Computed values

compound	space group	case	method	result
trigonal Y3NiIn3Si2	P31m	-	N12	electronic density of states near the Fermi level (within about 0.4 eV) 0.485 states/eV per atom
trigonal SrLaIr2Ga2	P-3m1	Ru dopant on an Ir site, 1 out of 8	hybrid DFT (HSE06)	electronic density of states near the Fermi level (within about 0.4 eV) 0.485 states/eV per atom
orthorhombic TaNb7N5	Amm2	neutral missing N atom (next to 6 Nb), 26-atom simulation cell	optPBE-vdW	electronic density of states near the Fermi level (within about 0.4 eV) 0.630 states/eV per atom
monoclinic Pd6Au2Ag	C2/m	-	DFT (PBEsol)	electronic density of states near the Fermi level (within about 0.4 eV) 1.253 states/eV per atom
hexagonal Ti3AlC2	P63/mmc	Pt dopant on an Al site, 1 out of 8	optB88-vdW	electronic density of states near the Fermi level (within about 0.4 eV) 0.387 states/eV per atom
hexagonal Y3InO	P63/mmc	neutral H interstitial, 30-atom simulation cell	hybrid DFT (HSE06)	electronic density of states near the Fermi level (within about 0.4 eV) 0.662 states/eV per atom
tetragonal La2NiAu3Ge4	P-4m2	neutral missing Ge atom (site 2 of 3), 30-atom simulation cell	GAM	electronic density of states near the Fermi level (within about 0.4 eV) 0.584 states/eV per atom
trigonal ordered Ta0.5Nb0.5N	P321	-	r2SCAN-L	electronic density of states near the Fermi level (within about 0.4 eV) 0.123 states/eV per atom
tetragonal Y2Sc4Ge3O2	I4/mmm	neutral missing Ge atom (8-fold site), 33-atom simulation cell	DFT (LDA)	electronic density of states near the Fermi level (within about 0.4 eV) 0.647 states/eV per atom
rhombohedral Mo2CoNiSi2	R3m	Sb dopant on a Si site (4-fold site), 1 out of 8	DFT (LDA)	electronic density of states near the Fermi level (within about 0.4 eV) 0.966 states/eV per atom
orthorhombic Zr3Pd4P4	Immm	S dopant on a P site (8-fold site), 1 out of 12	DFT (PBEsol)	electronic density of states near the Fermi level (within about 0.4 eV) 0.399 states/eV per atom
Mg3Ga13	Amm2	Al substituting for Ga (site 3 of 7), 1 in 26	hybrid DFT (HSE06)	electronic density of states near the Fermi level (within about 0.4 eV) 0.325 states/eV per atom
monoclinic RuCo2PtAl4	C2/m	-	DFT (r2SCAN)	electronic density of states near the Fermi level (within about 0.4 eV) 0.326 states/eV per atom
orthorhombic Zr2Ti2Fe2As3	Amm2	-	DFT (PBEsol)	electronic density of states near the Fermi level (within about 0.4 eV) 0.885 states/eV per atom; G_H 80.62 GPa; Hill-averaged Young's modulus 210.2 GPa; Γ-point frequency of the computational cell's topmost phonon branch 326.0 cm-1; Poisson's ratio (Voigt–Reuss–Hill average) 0.303; v_L (polycrystal) 6.144 km s⁻¹
monoclinic Sr3Pt8Zn	Cm	neutral missing Pt atom (site 1 of 4), 36-atom simulation cell	DFT (r2SCAN)	electronic density of states near the Fermi level (within about 0.4 eV) 0.453 states/eV per atom
rhombohedral Co3PdNi4	R3m	Au dopant on a Ni site (site 3 of 4), x_Au = 25%	DFT (r2SCAN)	electronic density of states near the Fermi level (within about 0.4 eV) 1.012 states/eV per atom; near-E_F spin polarization -71.59 %; net spin magnetic moment per cell 8.147 μB; largest on-site spin moment 2.087 μB
Pd3As	P1	Si substituting for As, 1 in 8	DFT (LDA)	electronic density of states near the Fermi level (within about 0.4 eV) 0.455 states/eV per atom
orthorhombic Ba2F5	Ibam	-	vdW-DF	electronic density of states near the Fermi level (within about 0.4 eV) 1.027 states/eV per atom
tetragonal CaInN	P4/nmm	neutral missing Ca atom, 24-atom simulation cell	DFT (r2SCAN)	electronic density of states near the Fermi level (within about 0.4 eV) 0.248 states/eV per atom
tetragonal Pt2CuAl	I4/mmm	-	M06-SX	electronic density of states near the Fermi level (within about 0.4 eV) 0.162 states/eV per atom
Ti2TaW2N5	P3m1	neutral W-on-Ti antisite (site 1 of 2), 40-atom cell	r2SCAN+D3(BJ)	electronic density of states near the Fermi level (within about 0.4 eV) 0.382 states/eV per atom
monoclinic Nb3Mn2Co7	C2/m	-	DFT (PBEsol)	electronic density of states near the Fermi level (within about 0.4 eV) 1.274 states/eV per atom; near-E_F spin polarization 1.09 %; largest on-site spin moment 1.395 μB
Cr2GaC MAX phase	-	Pb dopant on a Ga site, x_Pb = 25%	DFT (PBEsol)	electronic density of states near the Fermi level (within about 0.4 eV) 0.965 states/eV per atom; near-E_F spin polarization -0.40 %
alpha-Sr2VO4	-	Ca dopant on a Sr site, 1 out of 10	DFT (r2SCAN)	electronic density of states near the Fermi level (within about 0.4 eV) 0.253 states/eV per atom; near-E_F spin polarization 94.47 %; net spin magnetic moment per cell 4.997 μB; largest on-site spin moment 0.993 μB